Q: What does r2SCAN give for the V_Al–Br complex in intermetallic PtAl₂ (Fm-3m, cubic) (Br coordinated by 4 Pt and 6 Al)?
A: The shortest bromine-platinum distance is 2.69 Å, the shortest bromine-aluminum distance is 3.05 Å and the distance from Br to the nearest ideal Al lattice site (vacant) is 0.00 Å.